Computed values

When gaseous TeO2(OH)2 (name: dihydroxodioxotellurium) is calculated with r2SCAN-D4//ωB97X-D3(BJ) (remark: not checked against measurements), the vertical IP is 11.28 eV, the adiabatic ionization energy is 10.79 eV, the vertical electron affinity is 1.16 eV, the adiabatic electron affinity EA_ad is 2.50 eV and the E(neutral) − E(anion) at the anion's equilibrium geometry is 3.69 eV.
When intact adsorbed B2H6 on clean (-111) face of HfO2 in the monoclinic phase (surface coverage 0.76 nm⁻²) is calculated with r2SCAN on r2SCAN+rVV10 geometries (remark: at best metastable, as a reacted form is lower), the ΔVL on adsorption with respect to the adsorbate-free substrate is -0.26 eV.
We ran RPBE + Boltzmann transport with electron-phonon scattering on orthorhombic TaPd2 (No. 71) (c > b > a) (remark: the same calculation in r2SCAN missed its lab check) and found that its a-axis phonon-limited resistivity at 295 K is 13.9 μΩ·cm, its electron-phonon resistivity at 295 K along [010] is 12.7 μΩ·cm, its phonon-limited electrical resistivity along c at 295 K is 30.9 μΩ·cm, its resistivity due to phonon scattering at T = 295 K (1/σ_avg, with σ averaged over directions) is 16.4 μΩ·cm and its λ_mfp at 295 K, from ρλ/ρ_e-ph is 6.09 nm.
When an O atom (bonded to 1 In, 1 Ga and 1 Zn; 3.25 Å from the defect) at an O vacancy holding two H (charge 0; as two H on metals; the missing O was bonded to 3 In; nearest metals In at 2.0 Å, In at 2.4 Å, In at 2.5 Å, In at 2.6 Å and In at 3.1 Å) in In-Ga-Zn oxide (amorphous, 5:1:6 metal atomic ratio) is calculated with HSE06 on r2SCAN geometries (remark: such values missed their lab check; a learned potential made the glass; includes a lasting rearrangement of the glass), the oxygen-17 quadrupolar coupling C_Q is 3.27 MHz.
We ran binary-encounter-Bethe (BEB) theory on Hartree-Fock orbitals with an ωB97M-V threshold on gaseous Zr(SiMe3)Cl3 (name: trichloro(trimethylsilyl)zirconium) (remark: not checked against measurements; Hartree-Fock's electronic state may differ from DFT's) and found that its rate coefficient for ionization by electron impact (Maxwell–Boltzmann distribution, k_BT_e = 2 eV) is 5.8e-16 m³/s, its rate coefficient for ionization by electron impact (Maxwell–Boltzmann distribution, k_BT_e = 3 eV) is 4.7e-15 m³/s, its rate coefficient for ionization by electron impact (Maxwell–Boltzmann distribution, k_BT_e = 5 eV) is 3.2e-14 m³/s and its rate coefficient for ionization by electron impact (Maxwell–Boltzmann distribution, k_BT_e = 10 eV) is 1.7e-13 m³/s.
When the reaction [C5H7O2]* + Mo(NtBu)2(NMe2)2 → NMe2* + [C5H7O2]Mo(NtBu)2(NMe2)* (Mo(NtBu)2(NMe2)2 = bis(tert-butylimido)bis(dimethylamido)molybdenum) at a full inhibitor layer of acetylacetone (enol) (bound by Hacac + OH* → C5H7O2* + H2O; 3.6 per nm²), less one molecule per cell, on amorphous Al2O3 with 7.2 OH per nm² (1.11 nm² cell) is calculated with r2SCAN+rVV10 (remark: one patch of a glass that a learned potential made; the slab has a lower form), the partial charge of the reacting Al atom at the transition state from Bader analysis is 2.59 e, the partial charge of the reacting O atom at the transition state from Bader analysis is -1.34 e, the partial charge of the reacting Mo atom at the transition state from Bader analysis is 2.25 e and the partial charge of the reacting N atom at the transition state from Bader analysis is -1.19 e.
When the aqueous cleavage of the Si-O bond of Si(OH)2F-OSiH3 (a cluster model of SiO2) by water (helped by acetic acid) (3 further explicit waters, etchant at 1 mol/L, associative path) is calculated with r2SCAN-D4/SMD//B3LYP-D4 (remark: this method missed its lab check), the free energy of the Si–O bond-breaking transition state TS4 relative to the isolated reactants at 25 °C is 50.5 kJ mol⁻¹ and the Gibbs free energy of the product complex relative to the separated reactants at 25 °C is 13.5 kJ mol⁻¹.
We ran CCSD(T)//PBE0-D3(BJ) on the gas-phase reaction TeH(OEt) → Te + EtOH (remark: not checked against measurements; the products need a change of spin) and found that its one-step activation enthalpy at 298 K is 152.5 kJ mol⁻¹.
When the gas-phase reaction Ru(dmbd)(CO)2 + SiH3NHSiH3 → RuH(N(SiH3)2)(dmbd)(CO)2 (second reactant: a molecular model of an imide bridge; surface modeled: silicon nitride; dmbd: 2,3-dimethylbutadiene) is calculated with PW6B95-D3(BJ)//ωB97X-D3(BJ) (remark: not checked against measurements; the new group bends back onto the metal, which a surface may not allow), the reaction enthalpy ΔH_r (298 K) is -8.6 kJ mol⁻¹.
When interstitial Si in TiSi2 (Fddd) (with a the shortest axis and c the longest) is calculated with DFT (PBEsol) (remark: the same calculation in r2SCAN missed its lab check on diffusion in compounds), the migration barrier along the a axis is 0.06 eV, the E_a for diffusion ∥ a, including the formation energy, stoichiometric material at 300 °C is 2.54 eV, the activation energy for migration along [010] is 0.36 eV, the Q_b (formation plus migration), stoichiometric composition at 300 °C is 2.83 eV, the E_m along c is 0.36 eV and the Q∥c (formation plus migration), stoichiometric crystal at 300 °C is 2.83 eV.
We ran RPBE//rev-vdW-DF2 on scission of a ring bond in cyclo[CCCH(O)CHCH]*, yielding CCHCHCH(C)O*, on Ir(211) and found that its E_TS − E_IS, with the adsorbed reactant as initial state is 0.89 eV.
We ran DFT (r2SCAN) on an O atom (bonded to 1 In, 1 Ga and 2 Zn; 3.74 Å from the defect) at interstitial H (charge +1; as a hydroxyl; nearest metals Zn at 2.5 Å, In at 2.6 Å, Ga at 2.9 Å, Zn at 2.9 Å and Zn at 3.1 Å) in amorphous InGaZnO4 (cooled at 3 K/ps) (remark: not checked against measurements; a learned potential made the glass; includes a lasting rearrangement of the glass; without the cell's charged background, about 0.2 eV higher per unit of positive charge; with the core hole its sign may differ) and found that its initial-state O 1s core-level shift (CLS) from the mean O binding energy in the defect-free film is 0.04 eV and its defect-induced initial-state shift in the O 1s binding energy of the same atom is 0.02 eV.
When Pd2Si (P-62m) (0.2 at.% excess Si) is calculated with RPBE + transition-state theory with r2SCAN vibrations (remark: the same calculation in r2SCAN missed its lab check on diffusion in compounds; the crystal distorts easily, so it may depend on the cell; a lower path may exist), the local Arrhenius slope −k_B ∂ln D/∂(1/T) at 300 °C for net-transport, non-tracer D of Si along c is 0.00 eV.
When the reaction BH2* → BH* + H* (decomposition of an adsorbed fragment; the group's H moves to a surface Si atom that is three or more bonds from its site, and its B atom bonds to a surface Si atom that is two bonds from its site) at the two atoms of one dimer (Si-BH2 and Si-H) on otherwise adsorbate-free Si(001)-2×1 at +3.0% in-plane strain (surface cell area 2.51 nm²) is calculated with transition-state theory on rev-vdW-DF2//r2SCAN+rVV10 (remark: r2SCAN+rVV10 missed its lab check on barriers; a bare dimer is flat rather than buckled in some state; a spin crossing wasn't calculated; on this stretched face a flat dimer may be lower; the surface rearranged as it relaxed), the common logarithm of the reaction rate constant over the barrier (s⁻¹) at T = 400 °C is -1.5, the common logarithm of the reaction rate constant over the barrier (s⁻¹) at T = 600 °C is 1.9, the common logarithm of the reaction rate constant over the barrier (s⁻¹) at T = 800 °C is 4.1 and the common logarithm of the reaction rate constant over the barrier (s⁻¹) at T = 1000 °C is 5.5.
We ran HSE06+rVV10 on r2SCAN+rVV10 geometries on a single V adatom on free-standing monolayer h-BN containing a B monovacancy with its 3 edge atoms substituted by O (adatom at its adsorption site, supercell with 71 sheet atoms) and found that its highest occupied level relative to vacuum on the atom side is -3.13 eV and its LUMO energy referenced to vacuum at the atom-bearing face is -1.81 eV.
We ran optB88-vdW//r2SCAN+rVV10 on tricarbonyl(trimethylenemethane)ruthenium adsorbed on a full inhibitor layer of butanethiol (bound by BuSH + OH* → C4H9S* + H2O; 5.6 per nm²) on OH-covered Cu2O(100) (5.6 bridging OH per nm²), a model for native Cu oxide (1.43 nm² surface unit cell) (remark: not checked against measurements) and found that its molecular adsorption energy (negative if bound) is -0.49 eV.